| Formula | System | Theory | Remark | Result |
|---|---|---|---|---|
| solid Pb2(hmds)2(OiPr)2 | P$\bar{1}$ molecular crystal with 1 formula unit in the primitive unit cell | PBE0-D4//rev-vdW-DF2 | the same calculation in rev-vdW-DF2 missed its lab check on differences between like compounds; melting and decomposition are ignored; this method overstates metal-organics' vapor pressures, on average over tenfold | log10 of the vapor pressure in Pa (25 °C) -5.5; log10 of the vapor pressure in Pa (150 °C) 1.5; log10 of the vapor pressure in Pa (200 °C) 3.3; log10 of the vapor pressure in Pa (250 °C) 4.7; sublimation temperature at a vapor pressure of 1 Torr 439 K |
| solid Tl(acac) | molecular crystal, space group Iba2, 4 formula units per primitive cell | r2SCAN+rVV10//rev-vdW-DF2 | the same calculation in rev-vdW-DF2 missed its lab check on differences between like compounds; melting and decomposition are ignored; the molecule's bonding changes as it leaves the crystal | log10 of the vapor pressure in Pa (25 °C) -4.5; log10 of the vapor pressure in Pa (75 °C) -1.7; log10 of the vapor pressure in Pa (125 °C) 0.4; log10 of the vapor pressure in Pa (175 °C) 2.0; sublimation temperature at a vapor pressure of 1 Torr 452 K |
| solid Mn(C7H11)(PMe3)(CO)2 (C7H11 has SMILES C=C(C)[CH-]C(=C)C) | molecular crystal, space group Pnma, 4 formula units per primitive cell | r2SCAN-D4//rev-vdW-DF2 | the same calculation in rev-vdW-DF2 missed its lab check on differences between like compounds; melting and decomposition are ignored; this method overstates metal-organics' vapor pressures, on average over tenfold; a very soft mode may overstate the entropy and pressure | log10 of the vapor pressure in Pa (25 °C) 0.0; log10 of the vapor pressure in Pa (50 °C) 1.3; log10 of the vapor pressure in Pa (100 °C) 3.4; log10 of the vapor pressure in Pa (150 °C) 5.0; sublimation temperature at a vapor pressure of 1 Torr 341 K |
| solid Pt(C8H5F3NO)2 (C8H5F3NO has SMILES [O-]C(=Cc1ccccn1)C(F)(F)F) | P$\bar{1}$ phase, molecular solid, 2 formula units in each primitive cell | PBE0-D4//rev-vdW-DF2 | the same calculation in rev-vdW-DF2 missed its lab check on differences between like compounds; melting and decomposition are ignored; this method overstates metal-organics' vapor pressures, on average over tenfold | log10 of the vapor pressure in Pa (25 °C) -6.1; log10 of the vapor pressure in Pa (150 °C) 0.9; log10 of the vapor pressure in Pa (200 °C) 2.7; log10 of the vapor pressure in Pa (250 °C) 4.1; sublimation temperature at a vapor pressure of 1 Torr 456 K |
| solid Zn4(OCH2tBu)4(Et)4 | molecular crystal, space group P42/n, 2 formula units per primitive cell | r2SCAN+rVV10//rev-vdW-DF2 | the same calculation in rev-vdW-DF2 missed its lab check on differences between like compounds; melting and decomposition are ignored; a very soft mode may overstate the entropy and pressure | log10 of the vapor pressure in Pa (225 °C) 0.0 |